Calculations on an O atom (bonded to 3 In and 1 Zn; 3.82 Å from the defect) at interstitial H (charge -1; as a hydroxyl; nearest metals In at 2.4 Å, In at 2.6 Å, In at 2.6 Å, Ga at 2.7 Å and In at 3.0 Å) in amorphous In-Ga-Zn-O (In:Ga:Zn = 5:1:3) with LAK on r²SCAN geometries (remark: such values missed their lab check; a learned potential made the glass; the structure isn't a minimum in HSE06; it may ionize in a larger cell; metals trap two of the electrons, and in HSE06 such forms are almost never as stable as charge +1) yield a ¹⁷O quadrupole coupling C_Q (eQV_zz/h) of -1.53 MHz.

Calculations on near-interface O vacancy in Al2O3/Si(001) (1.4 Å into the amorphous Al2O3 from interface 1, the upper (001) face of Si against Al2O3, total charge +1, reaction: H in the O vacancy → the vacancy + H on a nearby anion) with DFT-r2SCAN (remark: one path at one site in one model; not checked against measurements) yield a forward reaction barrier of 2.49 eV, a reverse barrier of 0.08 eV and a reaction energy of 2.41 eV.

Calculations on a freestanding 0.39 nm (100) film of cubic Pt [Fm-3m] ([001] transport, 2 ML slab, 300 K) with DFT-PBEsol (remark: not checked against measurements) yield a ballistic conductance per unit width of 8.55 G₀/nm, a G_ballistic/A of 1.69 ×10¹⁵ S/m², a ballistic conductance per unit area normalised by its bulk value of 0.773 and a (σ/τ)/(σ/τ)_bulk at equal constant τ of 0.578.

Calculations on an O atom (bonded to 1 Ga and 2 Zn; 2.96 Å from the defect) at an O vacancy holding two H (charge +2; as one H on metal and a hydroxyl; the missing O was bonded to 2 Ga and 1 Zn; nearest metals Ga at 1.8 Å, Zn at 2.0 Å, Ga at 2.7 Å, Zn at 3.1 Å and Zn at 3.6 Å) in InGaZnO4 in a low-density amorphous state at 5.24 g/cm³ with HSE06 on r²SCAN geometries (remark: such values missed their lab check; a learned potential made the glass; the sign means little, as η is near 1) yield a ¹⁷O quadrupole coupling C_Q (eQV_zz/h) of -4.73 MHz.

Calculations on the product complex of the gas-phase ligand exchange MoOF4 + SiH2Cl2 → MoOClF3 + SiH2ClF (singlet) with ωB97M-V//ωB97X-D3(BJ) (remark: not checked against measurements) yield a relative enthalpy at 298 K (vs. separated reactants) of -53.7 kJ/mol.

With LAK on r²SCAN geometries, we obtain for an O atom (bonded to 1 Ga and 2 Zn; 3.00 Å from the defect) at interstitial H (charge +1; as a hydroxyl; nearest metals Ga at 2.4 Å, Zn at 2.4 Å, Ga at 2.6 Å, In at 2.9 Å and Ga at 3.1 Å) in amorphous In-Ga-Zn-O (In:Ga:Zn = 1:3:6) (remark: such values missed their lab check; a learned potential made the glass) a ¹⁷O quadrupole coupling C_Q (eQV_zz/h) of 4.74 MHz.

With rev-vdW-DF2, we obtain for the reaction CH3OH* + O* → CH3O* + OH* on Ru(0001) precovered with 11.8 O per nm² (1.02 nm² cell) (remark: this method missed its lab check on clean surfaces' barriers) an activation barrier with respect to the separately adsorbed reactants of 0.52 eV, a reverse barrier height, E_b,rev, from products at infinite separation on the surface of 0.51 eV and a difference in gas-referenced transition-state energy between the covered and clean surfaces (covered − clean) of 1.27 eV.

With B2GP-PLYP-D3(BJ)//ωB97X-D3(BJ), we obtain for ion-pair production in the gas phase (e + SeO2F → SeO2⁺ + F⁻ + e) (remark: not checked against measurements) a minimum energy thermochemically required for the reaction at 0 K of 10.07 eV.

With r²SCAN with HSE06 band edges, we obtain for the Ru interstitial in ferroelectric LiNbO3 (remark: a lower state may be missing; less sure for a partly filled d or f shell; an unsure finite-size correction; the host's gap is unsure; the guest may have taken a host atom's site) an ε(+5/+4) − E_v of 2.15 eV and an E_c − ε(+5/+4) of 2.88 eV.

With DFT-r2SCAN, we obtain for an O atom (of a hydroxyl; neighbours Zn at 1.95 Å (which has 4 O), In at 2.21 Å (6 O), In at 2.21 Å (5 O); H at 1.060 Å; 1.06 Å from the defect) at interstitial H (charge -1; as a hydroxyl; nearest metals Zn at 2.2 Å, In at 2.4 Å, Zn at 2.5 Å, In at 2.6 Å and Zn at 2.6 Å) in amorphous oxide of In and Zn in the atomic ratio 1:3 (remark: such values missed their lab check; a learned potential made the glass; it may ionize in a larger cell; metals trap two of the electrons, and in HSE06 such forms are almost never as stable as charge +1; includes a lasting rearrangement of the glass; the sign means little, as η is near 1) a ¹⁷O quadrupole coupling C_Q (eQV_zz/h) of 1.89 MHz and an EFG asymmetry parameter η of 0.99.

With r²SCAN + SOC + Boltzmann transport with a constant relaxation time, we obtain for monoclinic La4Si4I3 [C2/m] (r2SCAN-optimized geometry with lattice parameters b < c < a) (remark: the same calculation in r2SCAN missed its lab check on Hall coefficients for a constant mean free path; without dispersion, so weakly bound layers or chains may lie too far apart; may not be converged; so anisotropic that a polycrystal's value can lie far from the mean; numerically unsure, as it hardly conducts in one direction) a direction-averaged ordinary low-field Hall coefficient R_H at 295 K (negative for electrons) of 2.66 ×10⁻¹⁰ m³/C.

Calculations on the reaction N-H* + WF6 → N-WF5* + HF at a full inhibitor layer of acetic acid (bound by AcOH + NH2* → C2H3O2* + NH3; 4.3 per nm²) on amorphous Si3N4 surface with 4.3 NH2 nm⁻² and 4.3 NH nm⁻² (1.16 nm² surface unit cell, gas-phase pressure of 10 Pa) with transition-state theory on rev-vdW-DF2//r²SCAN+rVV10 (remark: not checked against measurements; its edge-sharing tetrahedra may be unusually reactive; one patch of a glass that a learned potential made; the slab has a lower form; with estimated vibrations) yield a log10 of the net rate per site in s⁻¹ at 250 °C, for this reaction in the absence of competing ones of -9.2, a log10 of the net rate per site in s⁻¹ at 400 °C, for this reaction in the absence of competing ones of -7.2 and a log10 of the net rate per site in s⁻¹ at 550 °C, for this reaction in the absence of competing ones of -5.9.